Simulation summary

| compound | symmetry | case | functional | result |
|---|---|---|---|---|
| tetragonal Hf8NiBa18O36 | No. 139 | - | r2SCAN | mass per unit volume 7.27 g/cc; decomposition energy (negative if stable) 13 meV/atom; cohesive energy (E_coh) 6.36 eV atom⁻¹ |
| cubic TiFeN2(100) slab | No. 227 | slab: large | learned potential, on a structure that it relaxed and DFT didn't | MLIP adsorption energy of F (MLIP-relaxed structure, no DFT relaxation) -0.85 eV |
| orthorhombic HfCuKSe3(010) slab | No. 63 | - | r2SCAN | ionisation energy 1.94 eV |
| trigonal Sr2BaAs2 | No. 164 | - | r2SCAN | bulk modulus B 32 GPa |
| triclinic SnAl2In6ZnN10 | No. 1 | - | r2SCAN | theoretical minimum direct band gap 0.73 eV |
| triclinic V4Ta4CuSr7O24 | No. 1 | - | r²SCAN+U | bulk modulus B 154 GPa |
| monoclinic Al4HgMg9Se16 | No. 5 | - | r2SCAN | ΔHf -1.23 eV atom⁻¹ |
| trigonal HfSc8B12N2F(0001) slab | No. 164 | - | r2SCAN | γ_surf 0.16 J/m^2 |